rev-vdW-DF2 gives the reaction H2* → 2 H* on Si/Ti-terminated C54-TiSi2(131) (axes a < b < c) (remark: this method missed its lab check) a reaction barrier measured from the adsorbed reactant of 0.43 eV and a transition-state level on the energy profile, with the gas-phase reactant as zero of 0.05 eV.
RPBE//rev-vdW-DF2 gives *CH2C(CH2)CH2O → *CH2C(CH2)CHO + *H over Ru(10-11) (remark: the saddle is mainly another motion than the bond's breaking) a reaction barrier measured from the adsorbed reactant of 0.38 eV.